Calculated properties

TaGe [#198], (110) surface
functional: r²SCAN
adsorption energy of H by r2SCAN: -0.907 eV

MgNi2Sn [Fm-3m], (110) surface
functional: r²SCAN
adsorption energy of H by r2SCAN: -0.68 eV
adsorption energy of S by r2SCAN: -2.18 eV
adsorption energy of H less that of S by r2SCAN: 1.50 eV

Ca4RuO6 [#167], (11-20) surface
functional: r²SCAN
adsorption energy of H by r2SCAN: -0.47 eV
adsorption energy of NH3 by r2SCAN: -0.90 eV
adsorption energy of H less that of NH3 by r2SCAN: 0.42 eV

BaCu3Si2 [#12], (001) surface
functional: r²SCAN
adsorption energy of H by r2SCAN: -0.35 eV
adsorption energy of O by r2SCAN: -1.69 eV
adsorption energy of H less that of O by r2SCAN: 1.34 eV

Ni3Te2 [#11], (100) surface
functional: r²SCAN
adsorption energy of H by r2SCAN: 0.124 eV
adsorption energy of CO by r2SCAN: -1.33 eV
adsorption energy of H less that of CO by r2SCAN: 1.45 eV

Zr4NbC5 [#139], (110) surface
functional: r²SCAN
adsorption energy of H by r2SCAN: -0.54 eV

Hf2Zr3N4 [#12], (001) surface, slab: large
functional: r²SCAN
adsorption energy of H by r2SCAN: -1.40 eV

Ti8N5 [#115]
functional: r²SCAN
adsorption energy of H by r2SCAN: -0.87 eV

Zr3TaC2N2 [R-3m], (01-18) surface
functional: r²SCAN
adsorption energy of H by r2SCAN: -0.22 eV
adsorption energy of N by r2SCAN: -0.35 eV
adsorption energy of H less that of N by r2SCAN: 0.13 eV

AuSbTe [#15], (110) surface
functional: r²SCAN
adsorption energy of H by r2SCAN: 0.51 eV
adsorption energy of OOH by r2SCAN: 4.304 eV
adsorption energy of H less that of OOH by r2SCAN: -3.79 eV

Hf2TiCo2Si3 [#63], (010) surface
functional: r²SCAN
adsorption energy of H by r2SCAN: -0.72 eV
adsorption energy of S by r2SCAN: -3.37 eV
adsorption energy of H less that of S by r2SCAN: 2.65 eV

CoP [#62], (011) surface
functional: r²SCAN
adsorption energy of H by r2SCAN: -0.21 eV
adsorption energy of O by r2SCAN: 0.30 eV
adsorption energy of H less that of O by r2SCAN: -0.51 eV

half-Heusler TiCoSb, slab: large
functional: r²SCAN
remark: −0.90 eV on another face
adsorption energy of H by r2SCAN: -1.14 eV

Hf5Ga2C3 [#166], (0001) surface
functional: r²SCAN
adsorption energy of H by r2SCAN: -1.56 eV
adsorption energy of N by r2SCAN: -3.13 eV
adsorption energy of H less that of N by r2SCAN: 1.57 eV

YSnGe [#63], (041) surface, slab: large
functional: r²SCAN
adsorption energy of H by r2SCAN: -0.206 eV

Dy2Cu12Ga5 [R-3m], (11-20) surface
functional: r²SCAN
adsorption energy of H by r2SCAN: -1.046 eV
adsorption energy of CO by r2SCAN: -2.10 eV
adsorption energy of H less that of CO by r2SCAN: 1.06 eV

ScZr2Ga2 [#127], (310) surface
functional: r²SCAN
adsorption energy of H by r2SCAN: -1.45 eV